DFT results

hexagonal SnCs₄PI₃ [P6̄m2, No. 187], +0.5% uniaxial strain along [0001] by PBE+D3 => calculated bandgap 0.00 eV
rhombohedral InZnScO₄ [R3m, No. 160] by PBEsol => hole effective mass (harmonic mean over directions) 1.922 m_e, polycrystalline shear modulus in the Voigt-Reuss-Hill approximation 53.52 GPa, E_Hill 144.1 GPa, C11 248.4 GPa, C12 155.6 GPa